DFT results

With rev-vdW-DF2, we obtain for adsorbed WO on Si-terminated tetragonal WSi2(112) a shortest W-Si distance (adsorbate W, surface Si) of 2.52 Å, a d_min(W_ads-W_surf) of 3.28 Å and a W–O bond length in the adsorbate of 1.73 Å.

With DFT-HSE06, we obtain for a Si dangling bond (two O neighbors and one Si neighbor) near the interface between SiO2 and Si0.75Ge0.25(110) pseudomorphically strained to Si (1.4 Å into the amorphous SiO2 from interface 1, total charge 0, reaction: Si-H + H2O → Si-OH + H2) (remark: one path at one site in one model; the products have a lower arrangement; not checked against measurements) a final-state energy relative to the isolated neutral passivated site and gas-phase H2O of -0.24 eV.

Calculations on a free-standing (100) film of 7 cation layers cut from monoclinic (P21/c) ZrO2 (bare) with r²SCAN+rVV10 (remark: not checked against measurements) yield a surface energy γ (mean of both faces) of 2.2 J m⁻², a ΔE vs. bulk monoclinic (P21/c) of 537.9 meV per cation and an unsigned vacuum potential jump ΔV_vac between opposite faces of 0.28 eV.

With LC-ωPBE-D3(BJ)/SMD//B3LYP-D4 with no outer waters and a literature proton hydration energy, we obtain for the dissociation of aqueous [Ge(C2H3O2)(OH)3(H2O)] into H⁺ and [Ge(C2H3O2)(OH)4]⁻ (ligand, in any protonation state: acetate) (remark: the same calculation in ωB97M-V/SMD missed its lab check; the method's mean absolute error on like measurements is 4.1 log units) an acidity constant pK_a at 25 °C of 2.3.

With r²SCAN+rVV10, we obtain for the etch step (*Si)2(*SiH)Si(NH2) + HCl(g) → (*Si)2(*SiH)SiCl + NH3(g) (HCl replacing NH2) on Si(100)-(2×1) fully covered by NH2–Si–Si–H dimers, all oriented the same way within the row (periodic slab with a lateral area of 1.18 nm²) (remark: the saddle covers only a later part of the step) a Si-Cl distance at the transition state (a bond that the reaction forms) of 2.15 Å, a N-H distance at the transition state (a bond that the reaction forms) of 1.01 Å, a scissile Cl–H bond length in the transition structure of 2.80 Å and a scissile Si–N bond length in the transition structure of 2.59 Å.

With DFT-r2SCAN, we obtain for the Σ7 (111) twist grain boundary in fcc Ag a largest interstitial void radius, measured to the nearest nucleus of 2.06 Å.

Calculations on a Zn atom (with a share of the trapped electrons; neighbours O at 1.87 and 2.07 Å; H at 2.20 Å; nearest metal Ga at 2.32 Å; 1.87 Å from the defect) at an O vacancy holding one H (charge -1; as H on metal; the missing O was bonded to 1 Ga and 2 Zn; nearest metals Zn at 1.9 Å, Ga at 2.0 Å, Zn at 2.1 Å, Ga at 2.6 Å and Zn at 2.9 Å) in amorphous InGaZnO4 (a-InGaZnO4) with LAK on r²SCAN geometries (remark: such values missed their lab check; a learned potential made the glass; metals trap two of the electrons, and in HSE06 such forms are almost never as stable as charge +1; includes a lasting rearrangement of the glass; the sign means little, as η is near 1) yield a ⁶⁷Zn C_Q of -44.4 MHz and a η (EFG) of 0.98.

With r²SCAN with HSE06 band edges, we obtain for Co_Ga in ZB GaAs (remark: a further charge may be stable; this method missed its lab check) a most positive stable charge state of 0.00 e and a lower end of the stable charge-state range of -1 e.

With r²SCAN+rVV10, we obtain for an adatom of Au on free-standing monolayer SnSe (puckered) a favored charge state with the Fermi energy at the gap centre of 1 e.

With rev-vdW-DF2//r²SCAN+rVV10, we obtain for the removal of one surface atom as TiCl4(g) on rearranged form of bare C54-TiSi2(001), after adsorbing 15.3 Cl per nm² (lateral cell area of 1.57 nm²) (remark: not checked against measurements; a rebuilt layer, which a real surface needn't reach; an upper bound) an energy required for removal at the least strongly held site found, any ligands being taken from the surface of 0.49 eV.

Calculations on In_Hf near the a-HfO2/a-InGaZn4O7 interface (0.7 Å into the amorphous HfO2 from interface 1, at a site bonded to 5 O, Fermi level at the VBM of amorphous InGaZn4O7, against tetragonal In and hcp Hf) with HISS (remark: one site in one model; a hybrid's energy for a metal is a doubtful reference; not checked against measurements) yield an E_f (q = +1) of 5.30 eV, an E_f (q = 0) of 7.48 eV and an E_f (q = -1) of 9.41 eV.

Calculations on the intermediate in the aqueous cleavage of the Si-Cl bond of Si(SiH3)3-Cl (a cluster model of silicon after a halogen's etch) by HO2⁻ (keeping its O-O bond) (3 further explicit waters, etchant at 1 mol/L, associative path; at this point: adduct) with B3LYP-D4/C-PCM yield a length of the Si–Cl bond to the leaving group of 2.546 Å, a length of the new Si-O bond of 1.894 Å and an angle subtended at the central atom by the added group and the leaving group of 178 °.

With PBEsol on rescaled r²SCAN geometries, we obtain for an additional O atom in a-Ti42Si8N50 (before zero-point correction, for one supercell, atom in its lowest-energy position 1.97 Å, 2.01 Å, 2.14 Å and 2.20 Å from four nearby Ti atoms) (remark: not checked against measurements; a learned potential made the glass) a lowest site solution energy per atom referenced to gaseous O2 in its triplet state of -4.42 eV.

With DFT-r2SCAN, we obtain for Al on Si's site next to Si on N's site in beta-Si3N4 (P63/m) (charge +2, on the N site with 3 Si at 1.73 Å) a Bader atomic charge at a single Si site (distance to defect centre: 1.4 Å) of 0.65 e, a Bader atomic charge at a single N site (distance to defect centre: 1.4 Å) of -2.34 e, a Bader atomic charge at a single N site (distance to defect centre: 1.9 Å) of -2.28 e, a Bader atomic charge at a single N site (distance to defect centre: 2.0 Å) of -2.29 e, a Bader atomic charge at a single Si site (distance to defect centre: 2.7 Å) of 3.07 e and a Bader atomic charge at a single Si site (distance to defect centre: 2.9 Å) of 3.06 e.

Calculations on an In atom (bonded to 6 O at 2.09 to 2.43 Å) in a-InGaZnO (In:Ga:Zn = 2:2:1) (non-defective cell, melt-quench realization 1) with r²SCAN with semicore states (remark: such values missed their lab check, which had only other elements; a learned potential made the glass; the sign means little, as η is near 1) yield a ¹¹⁵In nuclear quadrupole coupling constant (C_Q) of -180 MHz.

Calculations on polar orthorhombic (Pca21) Hf0.5Zr0.5O2 with Sm on 6.25% of the cation sites and compensating vacancies on 1.56% of the O sites (stress-free, one quasi-random Hf15Zr15Sm2O63 cell, uniform polarization reversal with the polar and spacer layers swapping roles) with DFT (LDA) (remark: the same calculation in r2SCAN+rVV10 missed its lab check; real films switch at far lower fields) yield an intrinsic Ec from the steepest slope of the path (forward) of 9.8 MV/cm and a backward intrinsic coercive field (maximum-slope estimate from the switching path) of 6.7 MV/cm.

Calculations on the (P_Si–Mg_Si) defect complex in α-quartz SiO2 (P3221) (charge 0, spin 1/2, about C1 symmetry, nucleus: Mg with 4 O at 1.83 to 1.99 Å, part of the defect, 1.99 Å from the atom with the most spin) with r²SCAN on HSE06 geometries (remark: HSE06, which gave the structure, may spread the hole too far) yield a ²⁵Mg quadrupolar coupling constant CQ of -14.8 MHz and a Voronoi spin population of the atom of -0.009 electrons.

Calculations on gaseous RuEt(CO)⁺ (singlet, rearranged, cation of: carbonyl(ethyl)ruthenium) with PBE0-D3(BJ)//ωB97X-D3(BJ) (remark: a ground state's spin is unsure) yield an electronic energy difference (triplet minus singlet) of 0.08 eV.

Calculations on the gas-phase dissociative electron attachment e⁻ + Zr(CH2Ph)Cl3 → Zr(CH2Ph)Cl2⁻ (rearranged) + Cl with r²SCAN-D4//ωB97X-D3(BJ) (remark: not checked against measurements) yield a thermodynamic threshold (T = 0 K) of 3.05 eV.

With HSE06 on r²SCAN geometries, we obtain for a Zn atom (with a share of the trapped electrons; neighbours O at 1.96 and 2.01 Å; nearest metal Zn at 2.53 Å; 1.6 Å from the defect) at an O vacancy (charge 0; the missing O was bonded to 4 Zn; nearest metals Zn at 1.5 Å, Zn at 1.6 Å, Zn at 2.3 Å, Zn at 2.4 Å and Zn at 3.6 Å) in amorphous Ga-Zn oxide (Ga:Zn = 1:5) (remark: such values missed their lab check; a learned potential made the glass) a ⁶⁷Zn C_Q of 41.2 MHz and a η (EFG) of 0.73.

With a collision-limit estimate on r²SCAN-D4//PBE0-D3(BJ), we obtain for the gas-phase reaction Hf(NMe2)3(NEt2) → Hf(NMe2)3 + NEt2 (remark: not checked against measurements) a log10 of the upper limit to the high-pressure-limit rate constant (s⁻¹) at 200 °C of -19.9, a log10 of the upper limit to the high-pressure-limit rate constant (s⁻¹) at 300 °C of -12.9 and a log10 of the upper limit to the high-pressure-limit rate constant (s⁻¹) at 400 °C of -8.1.

With a collision-limit estimate on r²SCAN-D4//PBE0-D3(BJ), we obtain for the gas-phase reaction LaCp2(SiMe3) → LaCp2 + SiMe3 (remark: not checked against measurements) a log10 of the upper limit to the high-pressure-limit rate constant (s⁻¹) at 200 °C of -3.8, a log10 of the upper limit to the high-pressure-limit rate constant (s⁻¹) at 300 °C of 0.2 and a log10 of the upper limit to the high-pressure-limit rate constant (s⁻¹) at 400 °C of 3.0.

With ωB97M-V//ωB97X-D3(BJ), we obtain for the gas-phase dissociation HfMe3 → HfMe2 + CH3 (remark: not checked against measurements; the spin-orbit correction may lower a closed shell slightly too much) a bond dissociation energy D_0 of 3.06 eV.

With r²SCAN+rVV10//rev-vdW-DF2, we obtain for the reaction CH2CCHC* → CHCCHC* + H* on Ni(111) (remark: the same calculation in rev-vdW-DF2 missed its lab check) a forward barrier Ea,fwd, referenced to the adsorbed reactant of 0.53 eV.

Calculations on (In + F)-doped rutile TiO2 (8-f.u. cell, 2 Ti replaced with In, 2 O replaced with F) (lowest arrangement found, stress-free, space group Amm2, the ideal rutile cell's axes a ≤ b, single domain at 0 K and fixed strain) with DFT-PBEsol (remark: the same calculation in r2SCAN+rVV10 missed its lab check; undoped rutile TiO2 comes out much too soft) yield a b-axis relative permittivity between −1 and +1 MV/cm of 61.5, an electric-field-induced polarisation at 1 MV/cm along the stiffer of +b and −b of 5.23 μC/cm2, an energy stored per unit volume in a 1 MV/cm field along the stiffer of the ±b directions of 2.54 J/cm³, an induced polarisation along the b axis at 1 MV/cm (softer polarity) of 5.48 μC/cm2 and a Wst (1 MV/cm, E ∥ b, softer sense) of 2.71 J/cm³.

Calculations on the gas-phase dissociative ionization e⁻ + GaMe2(OPh) → GaMe2 + OPh⁺ + 2 e⁻ with r²SCAN-D4//ωB97X-D3(BJ) (remark: not checked against measurements) yield a thermodynamic threshold (T = 0 K) of 12.07 eV.

Calculations on the breaking of the Si-O bond in a cluster model of SiO2, SiF3-OSi(OH)3, on reaction with H2F3⁻ in the aqueous phase (3 additional explicit H₂O, etchant at 1 mol L⁻¹, associative reaction path) with r²SCAN-D4/SMD//B3LYP-D4 (remark: this method missed its lab check) yield a Gibbs free energy barrier at 25 °C (largest rise from the reactants or any preceding minimum) of 22.8 kJ/mol and a log10 of the Eyring rate constant per bond (s⁻¹) at 25 °C and 1 M etchant of 8.8.

Calculations on a free-standing (101) film of 8 cation layers cut from polar orthorhombic (Pca21) HfO2 (polar axis c, 1×2 cell, with 3 × (OH⁻ added on the positive face and H⁺ added on the negative face) per 73 Å² cell) with r²SCAN+rVV10 (remark: not checked against measurements) yield a layer-averaged cation Bader charge (cation layer 7, numbered from the positive face of the polarisation) of 2.65 e and a layer-averaged cation Bader charge (cation layer 8, numbered from the positive face of the polarisation) of 2.60 e.

With RPBE//r²SCAN+rVV10, we obtain for 4H-SiC(0001), with one H on each top Si atom, after replacing 9.2 H per nm² by F (0.98 nm² cell) (remark: a rebuilt layer, which a real surface needn't reach; on the hexagonally stacked one of this polytype's two terraces; r2SCAN+rVV10 missed its lab check on level shifts) a vacuum potential energy step change from the unmodified surface, relative to the deep-slab potential of 1.52 eV.

With ωB97M-V//ωB97X-D3(BJ), we obtain for the gas-phase oxidative addition of CH3OH to Ni(CO)3 to form NiH(CH3O)(CO)3 an Eckart transmission coefficient for the highest-energy transition state at 100 °C of 1.2, an Eckart transmission coefficient for the highest-energy transition state at 200 °C of 1.1, an Eckart transmission coefficient for the highest-energy transition state at 300 °C of 1.1 and an Eckart transmission coefficient for the highest-energy transition state at 400 °C of 1.1.

Calculations on the gas-phase reaction Ca(dmap)2 + H2O → Ca(OH)(dmap) + Hdmap (dmap: 1-dimethylamino-2-propoxo) with transition-state theory on ωB97M(2)//PBE0-D3(BJ) (remark: not checked against measurements; the saddle lies below the separated products; the reactants first form a complex; the barrier from the reactants' complex may be much higher) yield a log10 of the pseudo-first-order rate constant in s⁻¹ at 100 Pa of co-reactant and 200 °C of 3.5, a log10 of the pseudo-first-order rate constant in s⁻¹ at 100 Pa of co-reactant and 300 °C of 4.5 and a log10 of the pseudo-first-order rate constant in s⁻¹ at 100 Pa of co-reactant and 400 °C of 5.2.

With PBEsol + Boltzmann transport with a constant mean free path, we obtain for Sn2Ru (I4/mcm) (geometry optimized at the r²SCAN level) (remark: not checked against measurements) a [ρ(B) − ρ(0)]/ρ(0) (orbital, B ⊥ J, mean of three axes, Bλ = 100 T nm) of 2.1 %, a [ρ(B) − ρ(0)]/ρ(0) (orbital, B ⊥ J, mean of three axes, Bλ = 1000 T nm) of 47 %, a longitudinal orbital MR ratio [ρ(B) − ρ(0)]/ρ(0) at Bℓ = 100 T nm, three-axis mean of 1.8 % and a longitudinal orbital MR ratio [ρ(B) − ρ(0)]/ρ(0) at Bℓ = 1000 T nm, three-axis mean of 26 %.